First-principles data

When Cr3Pd (Pm-3n, #223) is calculated with DFT (r2SCAN), the E_f is 0.09 eV per atom. We ran DFT (r2SCAN) on SrCu3 (Cmcm, #63) and found that its E_f is 0.02 eV per atom. When LiTi2VN4 (R-3m) is calculated with DFT (r2SCAN), the E_f is -1.51 eV per atom. We ran DFT (r2SCAN) on Zr3CoC (Cmcm, #63) and found that its E_f is -0.50 eV per atom. We ran DFT (r2SCAN) on RuCu (Pmma, #51) and found that its E_f is 0.28 eV per atom. We ran r2SCAN+rVV10 on Au2SbSe3 (C2/m, #12) (no spin) and found that its E_f is -0.10 eV per atom. When SiN2O7 (P-1) is calculated with r2SCAN+rVV10, the E_f is -1.04 eV per atom. We ran r2SCAN+rVV10 on TaC2O6 (P-1) and found that its E_f is -1.97 eV per atom.